## amorphous SiO2 with 4.1 OH per 100 Å² of surface, reaction O-[C6H15Si]* + Hf(NMe2)4 → O-Hf(NMe2)3* + [C6H15Si]NMe2 (Hf(NMe2)4 = tetrakis(dimethylamido)hafnium) at a full inhibitor layer of butyl(dimethylamino)dimethylsilane (bound by SiMe2(nBu)(NMe2) + H* → SiC6H15* + C2H7N; 2.1 per nm²), less one molecule per cell,, A = 1.45 nm², P = 10 Pa
transition-state theory on optB88-vdW//r2SCAN+rVV10 results
remark: not checked against measurements; an unconfirmed saddle; one patch of a glass that a learned potential made; the slab has a lower form; with estimated vibrations
lg(k/s⁻¹) for the reaction starting from the adsorbed state, 250 °C: -11.0

## bare Ru(0001) slab, reaction [C2H3O2]* + HfCp2Cl2 → Cl* + [C2H3O2]Hf(C5H5)2Cl* (HfCp2Cl2 = dichlorobis(cyclopentadienyl)hafnium) at a full inhibitor layer of acetic acid (bound by AcOH → C2H3O2* + ½ H2; 7.6 per nm²), less one molecule per cell,, A = 1.57 nm², P = 10 Pa
transition-state theory on rev-vdW-DF2//r2SCAN+rVV10 results
remark: not checked against measurements; from a constrained structure, not a true saddle; with estimated vibrations
lg(k/s⁻¹) for the reaction starting from the adsorbed state, 250 °C: -7.8